DFT results

When a bilayer of GaSe-type Ga2SeTe (Se-Ga-Ga-Te from the bottom) in AbbA BccB stacking (sites lettered from the bottom, anions in capitals) is calculated with rev-vdW-DF2 (remark: not checked against measurements), the Ev vs. top-surface vacuum level is -5.030 eV and the CBM energy referenced to the top-surface vacuum level is -4.176 eV.